Calculated properties

HSE06 ΔSCF on r2SCAN+rVV10 geometries run on β-Si3N4(0001) with 6.0 NH2 and 6.0 NH per nm², O atom (in C5CrO5; bonded to C; 5.1 Å above the adsorbate-free surface's top heavy atom) of the adsorbed product of the step Cr(CO)6 → Cr(CO)5* + CO, coverage 0.67 per nm² (remark: its lab check passed, but had no case like this; the product may have lower forms) finished: EB(O 1s) (adsorbate-free surface E_vac = 0, calibrated to one experimental line) = 536.81 eV
RPBE ΔSCF on r2SCAN+rVV10 geometries run on clean Cu(111) surface, O atom (bonded to C and Si, and to Cu of the surface) of intact adsorbed Si(OEt)4, coverage 0.67 per nm² (remark: not checked against measurements) finished: core-level O 1s binding-energy shift (relative to O bonded to C and Si in gaseous Si(OEt)4, after adding the adsorbate-free surface's work function) = -0.19 eV
G0W0@ωB97X-D3(BJ)//ωB97X-D3(BJ) run on gaseous Ga(CH2Ph)Cl2, name: (benzyl)dichlorogallium (remark: not checked against measurements) finished: binding energy of occupied level 14 counted down from the HOMO, degenerate levels counted once = 15.8 eV, binding energy of occupied level 15 counted down from the HOMO, degenerate levels counted once = 17.3 eV, binding energy of occupied level 16 counted down from the HOMO, degenerate levels counted once = 19.3 eV, binding energy of occupied level 17 counted down from the HOMO, degenerate levels counted once = 20.0 eV, binding energy of occupied level 18 counted down from the HOMO, degenerate levels counted once = 22.1 eV, binding energy of occupied level 19 counted down from the HOMO, degenerate levels counted once = 23.8 eV
binary-encounter-Bethe (BEB) theory on G0W0 levels//ωB97X-D3(BJ) run on gaseous W(CO)4(NH3), name: amminetetracarbonyltungsten (remark: not checked against measurements) finished: Maxwell-averaged electron ionisation rate coefficient ⟨σv⟩ at Te = 2 eV = 1.7e-15 m³/s, Maxwell-averaged electron ionisation rate coefficient ⟨σv⟩ at Te = 3 eV = 8.5e-15 m³/s, Maxwell-averaged electron ionisation rate coefficient ⟨σv⟩ at Te = 5 eV = 3.9e-14 m³/s, Maxwell-averaged electron ionisation rate coefficient ⟨σv⟩ at Te = 10 eV = 1.7e-13 m³/s
DFT (r2SCAN) run on tetragonal Ta4N3 (I4/mmm, No. 139), fluorine at an interstitial site (F_i), most stable site, F next to 5 Ta and 3 N finished: smallest ħω of the three localized F modes in a rigid host lattice = 24 meV, F vibrational energy ħω (middle of three modes, frozen host lattice) = 31 meV, highest F vibrational frequency ħω in the rigid-lattice approximation = 68 meV
DFT (r2SCAN) run on amorphous In2O3, 72 In atoms, defect-free, quenched sample 5 (remark: not checked against measurements; a learned potential made the glass) finished: SD over atoms of the In 1s chemical shift (initial state) = 0.24 eV, lowest initial-state In 1s BE shift relative to the site average = -0.52 eV, maximum initial-state In 1s binding-energy shift relative to the mean over these atoms = 0.56 eV
HISS run on α-quartz GeO2 (P3121), vacancy of Ge, net spin 0 μB at charge 0 and 1 μB at charge -1, in a metastable form at charge 0 (remark: a lower electronic state was found; it has rearranged away from the named sites; one charge is never the lowest (negative U); one vibration describes it poorly; such values missed their lab check) finished: Huang–Rhys factor in charge state 0, starting from the geometry of charge state -1 = 110, effective vibrational quantum ħΩ at charge 0 along the generalized coordinate Q between charge states 0 and -1 = 41 meV, effective vibrational quantum ħΩ at charge -1 along the generalized coordinate Q between charge states 0 and -1 = 53 meV
DFT-PBEsol run on single Zn adatom at a B-type step on Zn(0001) (remark: the same calculation in r2SCAN+rVV10 missed its lab check on metal adatoms) finished: Ead at the lower side of the step edge (isolated-atom reference, negative = stable) = -1.226 eV
hybrid DFT (HSE06) run on zinc-blende ZnSe (F-43m), Bi on Se's site (remark: spin-orbit coupling matters here, and is left out; a charge may not be stable; the host's gap may be too narrow; not checked against measurements) finished: transition level ε(3+/+) measured from the VBM = 0.04 eV, transition level ε(3+/+) measured down from the CBM = 2.38 eV
rev-vdW-DF2 run on reaction IrCp(CO)* → Ir(Cp)* + CO* on Ir(100) (remark: this method missed its lab check; an adsorbate's ring lies on the surface, and has nearly left its metal; an earlier saddle may be higher) finished: intrinsic activation energy of the surface step, from the adsorbed reactant = 0.38 eV
RPBE run on Nb diffusion along the bcc Mo Σ3[1-10](112) STGB (remark: the same calculation in r2SCAN missed its lab check) finished: substitutional Nb energy relative to the most stable Nb site there = 0.00 eV, energy of the Nb_Mo–V_Mo pair relative to the most stable Nb state there = 2.34 eV
PBEsol on rescaled r2SCAN geometries run on cubic NiAl (Pm-3m, No. 221), freestanding [100]-oriented nanowire, 2.33 nm in diameter,, 104 atoms per repeat, as Al52Ni52, 300 K, current along the wire (remark: not checked against measurements) finished: ballistic-limit conductance (chemical potential shift Δμ = -0.2 eV) = 44.8 G₀, ballistic-limit conductance (chemical potential shift Δμ = -0.1 eV) = 43.8 G₀, ballistic-limit conductance (chemical potential shift Δμ = +0.1 eV) = 41.1 G₀, ballistic-limit conductance (chemical potential shift Δμ = +0.2 eV) = 42.1 G₀
LDA on PBEsol geometries run on W (Im-3m), randomly placed Zr atoms on W sites, 3.0 per 100 lattice sites finished: density of states at the Fermi level = 0.42 states/(eV atom)
PBEsol at r2SCAN's lattice run on HfO2 (Pca21), La on Hf's site next to interstitial H, charge -2, C1 symmetry finished: shortest H–Hf bond length at the defect = 2.029 angstrom
DFT (r2SCAN) run on trigonal Ta2N (P-3m1, No. 164), freestanding [0001]-oriented nanowire, 0.79 nm in diameter,, 18 atoms per repeat, as Ta12N6 (remark: magnetic here, unlike the bulk, perhaps spuriously) finished: density of states at the Fermi level = 0.328 states/(eV atom)
r2SCAN+rVV10 run on aluminum and chlorine co-doped monoclinic ZrO2 (P21/c) with cation-site and anion-site dopant fractions of 6.25% and 3.12% respectively, stress-free, one quasi-random Zr30Al2O62Cl2 cell finished: Z*(Al), mean = 3.36 e, Z*(Zr), mean = 5.26 e, Z*(O), mean = -2.62 e, Z*(Cl), mean = -1.11 e
hybrid DFT (HSE06) run on defect complex of C_O and H near the interface of amorphous Al2O3 on amorphous InGaZnO4, 2.8 Å into the amorphous InGaZnO4 from interface 1 (remark: one site in one model; includes a wider rearrangement of the stack; an unsure charge correction; the passivant doesn't stay bonded at the defect; its depth differs with its charge; not checked against measurements) finished: binding energy of H relative to a free H atom (positive if bound), Fermi level at the VBM of amorphous InGaZnO4 = 5.22 eV, binding energy with respect to atomic H (positive = exothermic binding) at EF = EV + Eg/2 of amorphous InGaZnO4 = 3.91 eV, binding energy Eb referenced to an isolated H atom, positive for a bound state, for the Fermi level at the conduction band minimum of amorphous InGaZnO4 = 2.59 eV
PBEsol ΔSCF on r2SCAN+rVV10 geometries run on clean NiSi(010) surface (indexed in Pnma with b as the shortest axis), Ru atom (bonded to H and 6 C, and to 2 Si and Ni of the surface) of intact adsorbed RuCp2, coverage 0.89 per nm² (remark: its lab check passed, but had no case like this; the thin slab distorts; the surface is metastable, as it has a lower form; partly dissociated, with a bond stretched by over 18%; its calibration, in a metal, may not carry over; less sure for a transition metal in a compound) finished: Ru 3d5/2 core-level binding energy (CLBE, Fermi-level reference, aligned to one measured peak) = 279.99 eV
DFT (r2SCAN) run on non-crystalline In–Ga–Zn oxide with [In]:[Ga]:[Zn] = 2:1:1, Ga atom (bonded to 4 O; 3.23 Å from the defect) at interstitial H (charge +1; as a hydroxyl; nearest metals Zn at 2.5 Å, In at 2.5 Å, Ga at 2.7 Å, In at 2.7 Å and In at 2.9 Å) (remark: not checked against measurements; a learned potential made the glass; includes a lasting rearrangement of the glass; without the cell's charged background, about 0.2 eV higher per unit of positive charge; with the core hole its sign may differ) finished: Ga 1s binding energy shift in the initial-state approximation, relative to the Ga mean in the pristine film = -0.63 eV, initial-state chemical shift of the Ga 1s XPS binding energy from the same atom's defect-free value = -0.15 eV
rev-vdW-DF2 on r2SCAN+rVV10 geometries run on a-SiOCN containing 11 at.% H (Si40O40N18C10H14 cell), reaction Si-C + CH3OH → Si-OCH3 + H-C of one molecule with one Si-C bond, mean over 3 typical bonds (remark: barely checked against measurements; the glass is a bond-switching model; probably about 0.2 eV too low, to judge by coupled cluster on molecules) finished: transition state energy ETS (referenced to the free gas and pristine glass) = 2.28 eV, barrier to reaction from the molecule's energetically most favourable state beside the bond = 2.77 eV
a mean-field microkinetic model on r2SCAN+rVV10//rev-vdW-DF2 (worse than guessing on published processes) run on thermal ALD of RuAl on Al-terminated RuAl(100) from Ru(dmbd)(CO)3, then Al(CH3CH(CH2)CH3)3, doses: 10 Pa for 2 s then 100 Pa for 10 s, with 5 s purges, dmbd: 2,3-dimethylbutadiene (remark: this model missed its lab check; growth from the precursor alone may be false; the model has no sink for the precursor's carbon, so any that stays limits growth; the cycles deposit an excess of the co-reactant's metal, with solid Al2O3 favoured; the co-reactant alone keeps depositing its own metal) finished: net number of Al atoms deposited per unit area per cycle at 400 °C = 31000 atoms/nm², net number of Ru atoms deposited per unit area per cycle at 400 °C = 0.0051 atoms/nm²
r2SCAN+rVV10 run on bilayer of MoSiGeN4 (N-Si-N-Mo-N-Ge-N from the bottom) on MoSiGeN4 (N-Ge-N-Mo-N-Si-N from the bottom) in AbBcBbA BaAcAaB stacking, sites lettered from the bottom, anions in capitals (remark: not checked against measurements) finished: computed bandgap energy = 1.44 eV
G0W0@ωB97X-D3(BJ)//ωB97X-D3(BJ) run on gaseous Me2SO2, name: dimethyl sulfone finished: binding energy of occupied level 7 counted down from the HOMO, degenerate levels counted once = 15.5 eV, binding energy of occupied level 8 counted down from the HOMO, degenerate levels counted once = 15.7 eV, binding energy of occupied level 9 counted down from the HOMO, degenerate levels counted once = 16.7 eV, binding energy of occupied level 10 counted down from the HOMO, degenerate levels counted once = 17.2 eV, binding energy of occupied level 11 counted down from the HOMO, degenerate levels counted once = 19.8 eV
DFT-PBEsol run on diffusion of the pair of substitutional Si and a vacancy on Ti sites along the Σ5 (001) twist grain boundary in rock-salt TiN (remark: not checked against measurements) finished: energy change on moving the defect from bulk TiN to the boundary (negative if energetically favourable) = -2.08 eV